Pt6CuNi3Al6 (space group I4mm) | r2SCAN meta-GGA | density of states within about 0.4 eV of the Fermi level: 0.432 states/eV per atom | energy of mixing from Pt3Cu2Al3 and Pt3Ni2Al3 in the P4mm structure: -17.98 meV/atom
Ge3Bi2S6 (space group Cm) | r2SCAN meta-GGA | density of states within about 0.4 eV of the Fermi level: 0.170 states/eV per atom
Ru5Al6 (space group C2/m) | v2-sregTM | density of states within about 0.4 eV of the Fermi level: 0.713 states/eV per atom
RhPt3 (space group I4/mmm) | HSE06 hybrid DFT | density of states within about 0.4 eV of the Fermi level: 1.244 states/eV per atom
CoNiB (space group Fdd2), Fe_Co center, 1-in-8 replacement | r2SCAN meta-GGA | density of states within about 0.4 eV of the Fermi level: 0.676 states/eV per atom | spin polarisation near the Fermi level: -33.38 % | net spin moment of the cell: 6.13 μB | largest spin moment on one atom: 2.356 μB
Ti2IrPtCu2Al2 (space group P-4m2), Si_Al center, 1-in-8 replacement | DFT (PBEsol) | density of states within about 0.4 eV of the Fermi level: 0.499 states/eV per atom
CaPt2In (space group P63/mmc) | HSE06 hybrid DFT | density of states within about 0.4 eV of the Fermi level: 0.352 states/eV per atom
LaThPt4Si4 (space group C2/m), As_Si center (site 2 of 2), 1-in-12 replacement | HSE06 hybrid DFT | density of states within about 0.4 eV of the Fermi level: 0.295 states/eV per atom
Ni3AgAl4 (space group P4/mmm) | r2SCAN+rVV10 | density of states within about 0.4 eV of the Fermi level: 0.346 states/eV per atom
Y6Si2PTe3 (space group C2/m), neutral C_i center, 36-site supercell | r2SCAN meta-GGA | density of states within about 0.4 eV of the Fermi level: 0.221 states/eV per atom
PtPd12Bi3 (space group P4/mmm), neutral Pt_Pd center (site 2 of 5), 32-site supercell | r2SCAN+SOC | density of states within about 0.4 eV of the Fermi level: 0.688 states/eV per atom
Ba4SrInAl5 (space group P-6m2), La_Ba center (14-fold site), 1-in-12 replacement | vdW-DF3-opt2 | density of states within about 0.4 eV of the Fermi level: 0.663 states/eV per atom
Mn2IrRh2PtAl2 (space group P-4m2) | r2SCAN meta-GGA | density of states within about 0.4 eV of the Fermi level: 0.220 states/eV per atom | spin polarisation near the Fermi level: 53.82 % | largest spin moment on one atom: 3.847 μB
HfNi2B2 (space group I4/mmm), Zr substituting for Hf, 1 in 5 | HSE06 hybrid DFT | density of states within about 0.4 eV of the Fermi level: 0.358 states/eV per atom
Hf3Cu2Al7 (space group C2/m), Ag_Cu center, 1-in-6 replacement | HSE06 hybrid DFT | density of states within about 0.4 eV of the Fermi level: 0.291 states/eV per atom
LaMn2GeSi (space group I4mm), Re substituting for Mn, 1 in 10 | HSE06 hybrid DFT | density of states within about 0.4 eV of the Fermi level: 0.305 states/eV per atom | spin polarisation near the Fermi level: -19.33 % | net spin moment of the cell: 37.12 μB | largest spin moment on one atom: 4.251 μB
MgLaPt (space group P4/nmm), Au_Pt center, 1-in-8 replacement | r2SCAN meta-GGA | density of states within about 0.4 eV of the Fermi level: 0.672 states/eV per atom
VCrIrSi (space group F-43m), In_Si center, 25% In-doped | AM05 | density of states within about 0.4 eV of the Fermi level: 0.673 states/eV per atom
La2Pd4InAl3 (space group C222), Cd_Al center (5-fold site), 1-in-9 replacement | DFT (PBEsol) | density of states within about 0.4 eV of the Fermi level: 0.653 states/eV per atom
Sc3ZrGe2C2 (space group P3m1), Ti_Zr center, 1-in-4 replacement | HSE06 hybrid DFT | density of states within about 0.4 eV of the Fermi level: 0.217 states/eV per atom
Pt2CuAl (space group P4/mmm), Zn_Al center, 1-in-8 replacement | DFT (PBEsol) | density of states within about 0.4 eV of the Fermi level: 0.237 states/eV per atom
MgTiTa (space group P4/nmm), Mo_Ta center, 1-in-8 replacement | HSE06 hybrid DFT | density of states within about 0.4 eV of the Fermi level: 0.637 states/eV per atom
ZrPd3 (space group I4/mmm), neutral Pd_Zr center, 32-site supercell | DFT (PBEsol) | density of states within about 0.4 eV of the Fermi level: 0.542 states/eV per atom
Zr3Fe2Si3 (space group Cmcm), Sn_Si center (next to 2 Fe and 7 Zr), 1-in-18 replacement | r2SCAN+SOC | density of states within about 0.4 eV of the Fermi level: 0.753 states/eV per atom